Computed values

According to AM05, W5Mo3 in P4/mmm (remark: doubtful) has a density of states within about 0.2 eV of the Fermi energy of 0.451 states/eV per atom. According to r²SCAN, MgLa₃Ru in #221 ((001) plane strained biaxially by +0.5%) has a density of states within about 0.2 eV of the Fermi energy of 0.908 states/eV per atom, an E_strain of 0.377 meV per atom and a ⟨σ∥⟩ (tension positive) of 0.411 GPa.